The reaction Hf* + 4 F* + 2 Hhfac(g) → Hf vacancy + HfF2(hfac)2(g) + 2 HF(g) at a top Hf atom (originally bonded to 5 F and 1 O) on a-HfO₂ with 6.7 F/nm² (surface unit cell of 1.19 nm²) was studied in ωB97M-V//r2SCAN+rVV10 (remark: r2SCAN+rVV10 missed its lab check on which materials etch; one patch of a glass that a learned potential made; the surface is metastable, as it has a lower form), where its overall reaction energy per atom removed equals 3.85 eV. A substitutional As impurity at the Ge site complexed with a substitutional N impurity at the O site in rutile germanium dioxide (charge 0, atom: Ge with 1 N at 1.86 Å and 5 O at 1.90 to 1.96 Å, 1.9 Å from the defect) was studied in DFT (r2SCAN), where its Ge Bader charge q (ground state) equals 2.53 e and its Bader charge difference Δq of Ge (defective minus pristine crystal) equals -0.05 e. Within HSE06 ΔSCF on r2SCAN+rVV10 geometries, an F atom (bonded to Si of the surface; 2.0 Å below the adsorbate-free surface's top heavy atom) of reacted XeF2 (split into Xe (with no bond to the surface) and 2 × F (on Si)) on Cl/Si(100)-(2×1) (1 ML, one Cl per dimer atom) (surface concentration Γ = 0.85 nm⁻²) (remark: not checked against measurements; other products may be lower) is found to have a F 1s BE shift (reference: F attached to Xe in XeF₂ vapor) of -0.20 eV. Within hybrid DFT (HSE06), tetragonal ZrO₂ (P42/nmc) with cation sites 3.12% occupied by Sn and O sites 1.56% vacant, uncompensated (zero external stress, random alloy modelled by one Zr₃₁SnO₆₃ SQS) (remark: not checked against measurements) is found to have a min(apc, bpc, cpc) of 5.078 angstrom, a bpc (apc ≤ bpc ≤ cpc) of 5.078 angstrom and a pseudocubic long-axis length of 5.210 angstrom. Within ωB97M-V//ωB97X-D3(BJ), gaseous SeH(OEt) (name: ethoxohydridoselenium) (remark: not checked against measurements) is found to have a first vertical ionization energy of 9.10 eV and an electron affinity (adiabatic) of 0.57 eV. Within DFT (r2SCAN), Mn solute atom at an Ga lattice site near the I2 SF on (0001) of gallium nitride (space group No. 186) (in the q = -1 charge state) (remark: not checked against measurements) is found to have a dopant segregation energy at the site closest to the fault plane, taken from the side of the polar fault with the lower dopant energy, negative values meaning segregation is favored of 0.057 eV and a minimum segregation energy over sites near the planar fault, for the side of the polar fault on which the defect has the lower energy, negative if bound to the fault of -0.001 eV. Within r2SCAN with HSE06 band edges, a substitutional Zr impurity at the Y site in YAG (YAG) (remark: less sure for a partly filled d or f shell; the host's gap may be too narrow; this method missed its lab check) is found to have a trap level Et − Ev (+1/0) of 4.97 eV and a trap depth Ec − Et (+1/0) of 1.28 eV. Within harmonic transition-state theory on rev-vdW-DF2, breakdown of Al(CH₃)Cl₂ already adsorbed on tungsten (110) into AlCl₂* and CH₃* (remark: this method missed its lab check on barriers; a pose with a barely broken bond is lower; no saddle, as the path falls straight to the products) is found to have a log10 of the reverse rate coefficient in s⁻¹ per surface site at 300 °C, for unit coverages of the reacting species of 9.2. HF-induced Si–C bond scission in Si(OH)F₂–CH₃ (low-k OSG cluster model) in water (plus 3 explicit H2O, etchant conc. 1 M, proceeding associatively) was studied in LC-ωPBE-D3(BJ)/SMD//B3LYP-D4 (remark: this method missed its lab check), where its reactant-complex free energy at 25 °C, referenced to the free reactants equals 23.9 kJ mol⁻¹, its ΔG(separated reactants → TS1) for Si-F formation with 2 H transfers at 25 °C equals 58.0 kJ mol⁻¹, its ΔG(INT) vs. separated reactants (adduct, 25 °C) equals 30.4 kJ mol⁻¹, its Gibbs free energy of TS2 (Si–C bond cleavage with 2 H transfers) relative to the separated reactants at 25 °C equals 148.2 kJ mol⁻¹ and its free energy of the product complex with respect to the isolated reactants at 25 °C equals -55.4 kJ mol⁻¹. Within DFT (r2SCAN), Pb solute atom at the [001] symmetric tilt Σ5 (310) grain boundary in face-centred cubic Cu (preferred segregation site, areal solute density 1/0.81 nm⁻²) is found to have a distance from the Pb solute to the nearest Cu atom of 2.72 angstrom, an atoms-in-molecules (AIM) charge of the Pb solute atom of 0.25 e and a Voronoi cell volume of the Pb solute of 15.7 Å^3. The reaction Si-O + H2O → Si-OH + H-O of one molecule with one Si-O bond in non-crystalline La₂Si₂O₇ (on average for 3 bonds taken as representative) was studied in PBE0-D3(BJ) on r2SCAN+rVV10 geometries (remark: barely checked against measurements; a learned potential made the glass; probably about 0.2 eV too low, to judge by coupled cluster on molecules; the search is unsure in glasses with a metal; at some sites the attacked bond doesn't fully break; a higher saddle may lie on the way; at some sites a higher saddle may lie on the way), where its barrier height ΔE‡ relative to the infinitely separated molecule and glass equals 1.21 eV. Within ωB97M-V//ωB97X-D3(BJ), gaseous SnCl3(NEtMe) (name: trichloro(ethylmethylamido)tin) (remark: not checked against measurements) is found to have a first vertical ionization energy of 8.90 eV, an electron affinity (vertical) of 0.44 eV, an electron affinity (adiabatic) of 1.94 eV and an anion VDE of 3.24 eV. Within HSE06 ΔSCF on r2SCAN+rVV10 geometries, a surface Ti atom (bonded to 4 O, and to N of the adsorbate; 1.5 Å below the adsorbate-free surface's top heavy atom) beside the adsorbed product of the step OH* + aniline → NHPh* + H2O on hydroxylated anatase TiO₂(001) at a terminal OH coverage of 4.7 nm⁻² (surface concentration Γ = 0.78 nm⁻²) (remark: the real surface's full reconstruction is left out; its calibration, in a metal, may not carry over; the product may have lower forms; less sure for a transition metal in a compound) is found to have a Ti 2p3/2 binding energy (referenced to the vacuum level of the adsorbate-free surface, calibrated to one measured line) of 462.43 eV. Within BEEF-vdW on rev-vdW-DF2 geometries, an ordered monolayer of the thiol C11H22S (R-SH → RS* + H*, R = undec-10-enyl, H* on a surface anion) on pristine α-Al₂O₃(0001) (remark: this kind of calculation missed its lab check) is found to have a most favourable monolayer density in terms of energy per molecule (of 2.56, 3.41 and 5.11) of 2.56 molecules/nm². Within r2SCAN+rVV10, Be-alloyed rock-salt MgO containing 5 Be in place of Mg per 16 formula units (lowest-energy configuration found, zero stress) (remark: not checked against measurements; the rock-salt cell is probably only metastable) is found to have an energy with respect to 0.687 rock-salt MgO + 0.313 wurtzite BeO of 320.5 meV per formula unit. A substitutional La impurity at the B site in boron nitride (space group No. 216) (electrically neutral, 1x10^20 defects/cc) was studied in PBEsol (partly with r2SCAN force constants) + T-matrix and Boltzmann transport (remark: the same calculation in r2SCAN missed its lab check; from a small supercell, whose images affect the defect strongly), where its lattice thermal conductivity at 300 K with defect scattering from the mass difference only equals 330 W m⁻¹ K⁻¹ and its lattice thermal conductivity κL at 300 K including only the force-constant perturbation of the defect equals 339 W m⁻¹ K⁻¹.